formula  case  theory  remark  onset of the O K-edge absorption (where the cross-section reaches 0.25 Mb) [eV]  centroid of the O K-edge absorption (over 528 to 548 eV) [eV]  peak energy of the O K-edge absorption (1st of 2 peaks) [eV]  peak energy of the O K-edge absorption (2nd of 2 peaks) [eV]
amorphous oxide of Ga and Zn in the atomic ratio 1:2  O atom (neighbours Ga at 1.85 Å (which has 4 O), Zn at 2.07 Å (5 O), Zn at 2.09 Å (4 O), Zn at 2.31 Å (5 O)), undefected host, quenched structure no. 3, broadening width 1 eV, energies corrected to reproduce the experimental peak in ZnO  r2SCAN with a full core hole  such values missed their lab check; a learned potential made the glass  531.94  538.20  533.5  541.5
a-InGaZnO$_4$ (cooling rate 270 K/ps)  O atom (neighbours Zn at 1.87 Å (which has 3 O), Ga at 1.94 Å (5 O), In at 2.18 Å (6 O), Ga at 2.20 Å (5 O); 2.79 Å from the defect) at an O vacancy (charge +2; the missing O was bonded to 1 Ga and 2 Zn; nearest metals Zn at 2.2 Å, Zn at 2.4 Å, Ga at 2.5 Å, Ga at 2.7 Å and Ga at 2.7 Å), spectral broadening 1 eV, measured ZnO peak used as the energy calibration standard  LAK with a full core hole on r2SCAN geometries  such values missed their lab check; a learned potential made the glass; includes a lasting rearrangement of the glass  532.15  538.39  534.9  542.0